Calculated properties

compound, space group, functional, remark, result
RuSiV, #189, PET-OMat-S (machine-learned potential), -, volume 13.7 Å³ per atom
C2NbSi, #186, PET-OMat-S (machine-learned potential), -, lowest optical phonon at the zone centre (negative if imaginary) 65.15 cm⁻¹
HfMo3S8, #187, PET-OMAD-S (machine-learned potential), doubtful: it includes the strain energy of another functional's geometry, formation energy -1.04 eV per atom
wurtzite Si0.5Ge0.5, #186, r2SCAN meta-GGA, -, bulk modulus 84 GPa